First-principles data

Q: What does DFT (r2SCAN) give for an In atom (bonded to 7 O at 2.10 to 2.52 Å) in amorphous In-Ga-O with In:Ga = 2:1 (defect-free, quenched sample 4) (remark: such values missed their lab check, which had only other elements; a learned potential made the glass)?
A: The quadrupole coupling C_Q of ¹¹⁵In is -239 MHz and the field-gradient asymmetry η is 0.56.

Q: What does LAK on r²SCAN geometries give for an In atom (bonded to 6 O; 3.85 Å from the defect) at an O vacancy with one H 2.1 Å away (charge -1; as H on metal; the missing O was bonded to 3 In; the metals nearest to the vacant site are In at 1.6 Å, In at 1.8 Å, In at 2.1 Å, In at 3.6 Å and In at 3.8 Å) in non-crystalline In2O3 (remark: such values missed their lab check, which had only other elements; a learned potential made the glass; it may ionize in a larger cell; metals trap two of the electrons, and in HSE06 such forms are almost never as stable as charge +1)?
A: The quadrupole coupling C_Q of ¹¹⁵In is -137 MHz.

Q: What does HSE06 on r²SCAN geometries give for an In atom (bonded to 5 O; 2.97 Å from the defect) at an O vacancy (charge +2; the missing O was bonded to 4 In; nearest metals In at 2.1 Å, In at 2.2 Å, In at 2.5 Å, In at 2.7 Å and In at 3.0 Å) in amorphous In-Ga-Zn oxide (In:Ga:Zn = 10:1:1) (remark: such values missed their lab check, which had only other elements; a learned potential made the glass; includes a lasting rearrangement of the glass)?
A: The quadrupole coupling C_Q of ¹¹⁵In is 273 MHz.

Q: What does DFT (r2SCAN) give for an In atom (bonded to 5 O at 2.06 to 2.22 Å) in amorphous mixed oxide of indium, gallium and zinc in the atomic proportions 3:2:1 (defect-free, quenched sample 8) (remark: such values missed their lab check, which had only other elements; a learned potential made the glass)?
A: The quadrupole coupling C_Q of ¹¹⁵In is -164 MHz and the field-gradient asymmetry η is 0.76.